Simulation summary

optB88-vdW//r2SCAN+rVV10 predicts that the reaction C6H12BO3* + H* → C6H13BO3 at a full inhibitor layer of pinacolborane (bound by HBpin + H* → BC6H12O2* + H2; 2.8 per nm²) on amorphous SiO₂ with 4.1 OH/nm² (slab cell with a surface area of 1.45 nm²) (remark: r2SCAN+rVV10 missed its lab check on layers' densities and losses; one patch of a glass that a learned potential made; the reference surface relaxed to a lower form; the slab has a lower form) has an activation barrier of 1.66 eV, a reaction energy (to the adsorbed products) of 1.34 eV, a reaction energy (to the separated products) of 2.25 eV and a desorption energy of the gaseous product of 0.92 eV.
r2SCAN+rVV10 gives the reaction Ge2H6(g) → Ge2H5* + H* (dissociative adsorption; Ge2H5 goes to the Ge atom and H to the Si atom) at the two atoms of one dimer (bare Si and bare Ge) on bare silicon (001) wafer surface, 2×1 reconstructed (lateral cell area of 2.36 nm²) (remark: this method missed its lab check on barriers; a barrierless path may exist) an activation barrier (from the adsorbed state) of 0.41 eV, a transition-state energy (relative to the separated reactants) of -0.36 eV, a reverse barrier of 2.10 eV and an overall barrier (largest rise from any state to a later one) of 0.41 eV.
HSE06-D3(BJ)//r2SCAN+rVV10 with a ωB97M-V cluster correction predicts that the reaction H2Se(g) → SeH* + H* (dissociative adsorption) at two bonded surface atoms (bare Si and bare Si) on otherwise H-covered Si(110) (1.25 nm² cell) (remark: r2SCAN+rVV10 missed its lab check on barriers) has an activation barrier (from the adsorbed state) of 0.17 eV, a transition-state energy (relative to the separated reactants) of -0.70 eV and a reverse barrier of 2.24 eV.
optB88-vdW//r2SCAN+rVV10 gives the reaction C3H7Cl2Si* + H2O → C3H8Cl2OSi + H* at a full inhibitor layer of trichloro(propyl)silane (bound by Si(nPr)Cl3 + H* → SiC3H7Cl2* + HCl; 2.6 per nm²) on amorphous Si3N4 with 4.3 NH2 and 4.3 NH per nm² (1.16 nm² cell) (remark: r2SCAN+rVV10 missed its lab check on layers' densities and losses; a higher saddle may lie on the way; its edge-sharing tetrahedra may be unusually reactive; one patch of a glass that a learned potential made; the slab has a lower form) an activation barrier (from the adsorbed state) of 1.18 eV and a transition-state energy (relative to the separated reactants) of 0.82 eV.
r2SCAN+rVV10 predicts that the reaction Ru(EtCp)2 → C14H17Ru* + H* (by C-H scission, on the surface's metal atoms; Ru(EtCp)2 = bis(ethylcyclopentadienyl)ruthenium) at a full inhibitor layer of N,N-dimethylaniline (bound by PhNMe2 → C8H10N* + ½ H2; 2.2 per nm²) on clean TiN(100) (slab cell with a surface area of 1.78 nm²) (remark: not checked against measurements; a higher saddle may lie on the way; its electronic state is in doubt) has an activation barrier (from the adsorbed state) of 3.09 eV.
r2SCAN+rVV10 gives the reaction aniline → NHPh* + H* (by N-H scission) on amorphous Al₂O₃ slab terminated by 7.2 F per nm² (slab cell with a surface area of 1.11 nm²) (remark: this method missed its lab check on barriers; includes a rearrangement of the surface; one patch of a glass that a learned potential made; the slab has a lower form) an activation barrier (from the adsorbed state) of 1.88 eV.